DFT results

Crystal & Symmetry & System & Method & Result \\
\hline
monoclinic Hf2NiGe & P21/m & - & r2SCAN meta-GGA & heat of formation -0.66 eV atom⁻¹ \\
Sc3ZrB8 & P6/mmm & - & r2SCAN meta-GGA & B0 207 GPa \\
tetragonal La4Ge2As & I-42d & - & r2SCAN meta-GGA & electrical resistivity of a square nanowire 8 nm wide at 300 K (r2SCAN, with any SOC correction) 304.5 μΩ·cm; Drude relaxation time at 300 K 5.33 fs; electrical resistivity due to phonon scattering at 77 K in the Ziman approximation, using r2SCAN with any correction for spin-orbit interaction 59.21 μΩ·cm; plasma energy ħω_p (r2SCAN) 1.78 eV; temperature coefficient of the phonon-limited resistivity at 300 K (r2SCAN, with any spin-orbit correction) 0.345 % per K; maximum-to-minimum directional resistivity ratio from r2SCAN with any spin-orbit coupling correction 1.19 \\
orthorhombic Sr2Al2O5 & Ima2 & - & HSE06 hybrid DFT & static k value 15.9 \\
hexagonal YGaO3 & P63cm & temperature: 300 & Boltzmann equation in the hybrid HSE06 & average lattice thermal conductivity at 300 K from the Boltzmann transport equation (HSE06) 10.32 W m⁻¹ K⁻¹; smallest principal value of the HSE06 BTE lattice thermal conductivity tensor at 300 K 8.75 W m⁻¹ K⁻¹; HSE06 Boltzmann-transport lattice thermal conductivity anisotropy (highest/lowest direction) at 300 K 1.54; average fractional linewidth Γ/ω at T = 300 K from the HSE06 phonon BTE 2.99 %; wave-like tunneling fraction of κL at 300 K from the Boltzmann transport equation with HSE06 7.87 % \\
tetragonal NiZnAl4 & I41/amd & (114) surface, spin polarization neglected & r2SCAN meta-GGA & specific surface energy 1.41 J m⁻² \\
spinel MgAl2S4 & - & - & r2SCAN meta-GGA & shear modulus μ 40 GPa; tensile modulus 103 GPa \\
rhombohedral IrTe6Cl3 & R-3c & - & phonons at Γ and the response to a field (r2SCAN+rVV10) & AMSET input static dielectric constant ε0 27.5; effective polar optical phonon energy ħω_po 18 meV \\
hexagonal CaNi2Cu3 & P6/mmm & - & r2SCAN meta-GGA & Ep,mid/Ep,max of the three principal plasma energies 1; solar absorptance αs (flat surface) 38 %; daylight transmittance at a film thickness of 10 nm 30 %; −ε1/ε2 at 633 nm 0.32; R(633 nm) 57 %; absolute reflectance anisotropy between polarizations at 633 nm 14 points \\
tetragonal MgGeAs2 & I-42d & - & r2SCAN meta-GGA & ρ_calc 4.16 g cm⁻³; formation energy ΔEcp relative to the most competing phases 7 meV per atom; cohesive energy 3.19 eV atom⁻¹ \\
monoclinic Sc3ReO & C2/m & - & Ziman's formula (on r2SCAN's electron-phonon coupling, with PBEsol's spin-orbit correction) & temperature coefficient of the phonon-limited resistivity at 300 K (r2SCAN, with any spin-orbit correction) 0.392 % per K \\
Y2Se & R-3m & - & r2SCAN meta-GGA & heat of formation -1.29 eV atom⁻¹ \\
cubic UOsGa3 & Pm-3m & - & r2SCAN meta-GGA & heat of formation -0.43 eV atom⁻¹ \\
orthorhombic Th2Al2C3 & Pnnm & (031) surface & DFT (PBEsol) & ionization potential (IP) 3.08 eV \\
orthorhombic SrBiO2Br & Cmcm & - & HSE06 with spin-orbit coupling & signed inversion gap at the HSE06 level (positive if normal, negative if inverted) 4.61 eV; SOC-included electronic gap at the HSE06 level 4.03 eV; HSE06 topological band gap 0.00 eV \\
CdIn4Sb4Se & R3m & temperature: 300, mass of: Cd, mass: 300.0 & Boltzmann equation in r2SCAN, with Cd's mass set to 300 & mean phonon Γ/ω at 300 K (r2SCAN BTE, atomic mass of one species altered) 1.28 %; coherence fraction κC/(κP + κC) at 300 K from r2SCAN BTE calculations with one element's mass modified 1.62 %; four-phonon contribution to the total scattering rate of heat-carrying phonons at 300 K with one element's mass modified (BTE, r2SCAN) 21.8 %; phonon MFP at 50% κL accumulation at 300 K from the r2SCAN BTE with the atomic mass of one element modified 66.0 nm \\